DFT results

| formula | symmetry | case | functional | result |
|---|---|---|---|---|
| sinoite (Si<sub>2</sub>N<sub>2</sub>O) | - | neutral O vacancy defect, 30 atoms per supercell | PBE | mean outward shift of the defect site's first shell of neighbours -0.240 Å; largest shift of a host atom 0.253 Å |
| rhombohedral Ti<sub>3</sub>W<sub>3</sub>Sb<sub>2</sub> | No. 155 | neutral Ti on the Sb site, 32 atoms per supercell | PBEsol | mean outward shift of the defect site's first shell of neighbours -0.041 Å; largest shift of a host atom 0.063 Å |
| Co2P | I4/mmm | neutral Co vacancy, under +1.5% of biaxial strain in the (001) plane, 24-atom cell | PBEsol | mean outward shift of the defect site's first shell of neighbours 0.025 Å; largest shift of a host atom 0.051 Å |
| orthorhombic ordered Ta<sub>0.75</sub>Nb<sub>0.25</sub>N | No. 35 | neutral Ta vacancy defect (site 1 of 2), 32 atoms per supercell | PBE | mean outward shift of the defect site's first shell of neighbours 0.110 Å; largest shift of a host atom 0.143 Å |
| hexagonal MoSSe | No. 187 | neutral Se on the Mo site (next to 6 Se), 24 atoms per supercell | PBE+D3(BJ) | mean outward shift of the defect site's first shell of neighbours 0.187 Å; largest shift of a host atom 0.461 Å |
| monoclinic ordered MgGa<sub>1.5</sub>Al<sub>0.5</sub>O<sub>4</sub> | No. 8 | neutral Mg on the Ga site (4-fold site), 28 atoms per supercell | PBE | mean outward shift of the defect site's first shell of neighbours 0.074 Å; largest shift of a host atom 0.095 Å |
| trigonal ordered W<sub>0.5</sub>Mo<sub>0.5</sub>Al<sub>5</sub> | No. 149 | neutral Al vacancy defect (site 5 of 5), 36 atoms per supercell | PBE | mean outward shift of the defect site's first shell of neighbours -0.027 Å; largest shift of a host atom 0.146 Å |
| zinc-blende GaP | No. 216 | neutral P vacancy defect, 32 atoms per supercell | PBEsol | mean outward shift of the defect site's first shell of neighbours -0.194 Å; largest shift of a host atom 0.194 Å |
| Be5O4S | R3m | neutral Be vacancy (site 1 of 5), 40-atom cell | PBEsol | mean outward shift of the defect site's first shell of neighbours 0.156 Å; largest shift of a host atom 0.191 Å |
| trigonal PtPBr | No. 156 | neutral Br on the Pt site, 27 atoms per supercell | r2SCAN+D3(BJ) | mean outward shift of the defect site's first shell of neighbours 0.551 Å; largest shift of a host atom 0.574 Å |
| TaNb3N4 | P-6m2 | neutral Ta-on-Nb antisite (site 2 of 2), 32-atom cell | r2SCAN | mean outward shift of the defect site's first shell of neighbours -0.014 Å; largest shift of a host atom 0.015 Å |
| beta-Si<sub>3</sub>N<sub>4</sub> | No. 176 | neutral N vacancy defect (site 2 of 2), 28 atoms per supercell | PBEsol | mean outward shift of the defect site's first shell of neighbours -0.098 Å; largest shift of a host atom 0.100 Å |
| monoclinic Y<sub>2</sub>Sc<sub>2</sub>AlN<sub>5</sub> | No. 8 | neutral Al on the Y site (site 1 of 2), 30 atoms per supercell | r2SCAN | mean outward shift of the defect site's first shell of neighbours -0.101 Å; largest shift of a host atom 0.196 Å |
| monoclinic GeSi<sub>2</sub> | No. 8 | neutral Ge vacancy defect (site 4 of 4), 36 atoms per supercell | PBE | mean outward shift of the defect site's first shell of neighbours -0.247 Å; largest shift of a host atom 0.456 Å |
| rhombohedral ordered Ga<sub>0.75</sub>Al<sub>0.25</sub>Sb | No. 160 | neutral Sb vacancy defect (site 4 of 4), 32 atoms per supercell | LDA | mean outward shift of the defect site's first shell of neighbours -0.417 Å |
| orthorhombic ordered Ga<sub>0.5</sub>Al<sub>0.5</sub>N | No. 21 | neutral Ga on the Al site, -1.5% biaxial strain in the (110) plane (cubic {100}), 32-atom supercell | PBEsol | mean outward shift of the defect site's first shell of neighbours 0.047 Å; largest shift of a host atom 0.047 Å |